First-principles data

crystal; system; theory; remark; intrinsic-atomic-orbital (IAO) charge of N (ground state) [e]
Si3N4/GaN (polar faces); "N atom (bonded to 2 Si at 1.68 to 1.72 Å and 1 Ga at 1.91 Å; 2.7 Å from the defect's centre; 1.1 Å into the amorphous Si3N4 from the interface at the Ga face (0001) of GaN) at an N dangling bond (backed by two Si and one Ga) (charge -1; 1.2 Å into the amorphous Si3N4 from the interface at the Ga face (0001) of GaN) in a stack"; HSE06; one small model of the interface; -1.06
amorphous Al2O3 layer on a bixbyite-structured In2O3(001) substrate; "added N atom (bonded to 1 N at 1.09 Å; 1.0 Å into the amorphous Al2O3 from the interface) at an O vacancy with 2 N in place of 2 O beside it (charge +4; 0.9 Å into the amorphous Al2O3 from the interface) in a stack"; HSE06; "one small model of the interface; includes a wider rearrangement of the stack; atoms move off their sites"; 0.06
SiO2 over Si3N4; "N atom (bonded to 1 H at 1.03 Å and 3 Si at 1.81 to 2.06 Å; 4.8 Å from the defect's centre; 3.2 Å into the amorphous Si3N4 from the other interface) at an N vacancy (charge +1; 5.8 Å into the amorphous Si3N4 from the interface) in a stack"; HSE06; "one small model of the interface; atoms move off their sites; a lower structure may be missing"; -0.90